Compound  Symmetry  Case  Theory  Remark  Result
RuSi  Pm-3m  vacancy-mediated Nb diffusion, on Si's site, paired with a vacancy of Si  RPBE on r2SCAN geometries  not checked against measurements; may not be converged with the cell's size  solute–vacancy binding energy (positive = attractive) 0.35 eV
hydroxylated m-HfO2 ((-111)) with surface densities of 2.3 terminal OH, 2.3 bridging OH and 2.3 H2O per nm²  -  reaction O-H* + InMe3 → O-InMe2* + CH4 (first ligand exchange), 1.31 nm² cell  rev-vdW-DF2//r2SCAN+rVV10  r2SCAN+rVV10 missed its lab check on barriers  apparent barrier referenced to separated reactants -0.23 eV; reverse barrier from the adsorbed products 1.90 eV
corundum (Al2O3)  -  complex of Zr at the Al position and N at the O position, charge -1, spin 1/2, about C1 symmetry, nucleus: O with 3 Al at 1.80 to 1.95 Å and 1 Zr at 2.09 Å, 2.09 Å from the atom with the most spin  PBEsol on HSE06 geometries  -  ¹⁷O A_iso 2.21 MHz; ¹⁷O anisotropic HFCC A_aniso (A∥ = A_iso + 2A_aniso) -6.62 MHz; nuclear quadrupole coupling constant of ¹⁷O 2.15 MHz; integrated spin magnetization in the atom's Voronoi volume 0.073 electrons
alpha-SnO  -  complex of a H interstitial defect and F at the O position, charge +2, atom: O with 1 H at 0.99 Å, 3 Sn at 2.26 to 2.39 Å and 1 F at 2.51 Å, 1.0 Å from the defect  PBEsol ΔSCF on r2SCAN geometries  such values missed their lab check  O 1s core-level binding energy shift from the defect-free crystal 1.66 eV
isolated Ga adatom on Ta(110)  -  -  RPBE  the same calculation in r2SCAN+rVV10 missed its lab check on barriers  lowest hopping diffusion barrier 0.308 eV
Au atom dissolved interstitially in amorphous WSi2  -  relaxed from the largest voids, mean over sites  r2SCAN meta-GGA  not checked against measurements; a learned potential made the glass  solution energy with bulk gold as the reference state 0.53 eV
C_O close to the interface of the a-SiO2/a-InGaZnO4 heterostructure, model no. 2  -  1.7 Å into the amorphous SiO2 from interface 1  HSE06 hybrid DFT  one site in one model; a metastable level; includes a wider rearrangement of the stack; an unsure charge correction; this method missed its lab check  Fermi level above the amorphous InGaZnO4 VBM at which charge states +4 and +3 have equal formation energy 1.99 eV; Fermi level above the amorphous InGaZnO4 VBM at which charge states +3 and +2 have equal formation energy 2.09 eV
La-doped polar orthorhombic HfO2 (Pca2₁) with La on 6.25% of cation sites and charge-compensating vacancies on 1.56% of O sites  -  (111) film at -3% biaxial strain, one quasi-random Hf30La2O63 cell, uniform polarization reversal with oxygen crossing the cation planes, through Pbcm  r2SCAN+rVV10  -  transition-state cell volume normalized per cation site 32.26 Å3; computed E_g (at the transition state) 3.7 eV
bare Mo(110)  -  band of the rock of CH3 bonded to Pt (the lower in wavenumber of 2 such; one mode per cell) at the reacting site after the step Pt(MeCp)Me3 → Pt(MeCp)Me2* + Me*, 1.1 nm² cell  rev-vdW-DF2  not checked against measurements; other bonds also changed, which the equation doesn't show; the product may have lower forms  IR intensity per cell with the field normal to the surface 0.5 km/mol
bare (111) surface of cubic bixbyite In2O3  -  etch step *In + *OH + HCl(g) → *In-Cl + H2O(g) (HCl turning OH into H2O; once the site has reacted with 1 HCl), 1.78 nm² cell  r2SCAN+rVV10  -  highest occupied orbital energy of the initial slab on the absolute vacuum scale -6.49 eV; LUMO level of the slab before the etch step (E_vac = 0) -5.08 eV; highest occupied orbital energy ε_HOMO of the slab relative to E_vac (post-step, any volatile product removed) -6.75 eV; position of the slab's lowest empty electronic level after the step and loss of any gaseous product (vacuum level set to zero) -5.32 eV
α-cristobalite SiO2(101) surface with 4.9 single silanol groups per nm²  -  band of the Hf-O stretch of OH bonded to Hf (mixed with the bend of OH bonded to Hf; the 3rd highest in wavenumber of 3 such; 2 modes per cell) at the reacting site before the step Hf-O-H* + AlMe3 → Hf-O-AlMe2* + CH4 (earlier: HfCl4 binds at O-H and loses Cl as HCl, then H2O replaces the grafted group's Cl with OH, releasing HCl (three times)), 1.6 nm² cell  rev-vdW-DF2  not checked against measurements  IR intensity per cell with the field normal to the surface 5.5 km/mol
monoclinic ZrO2  -  complex of Sr at the Zr position and Si at the Zr position, charge -2, atom: Si with 4 O at 1.61 to 1.69 Å, part of the defect  r2SCAN meta-GGA  -  net Bader charge on Si in the ground state 3.16 e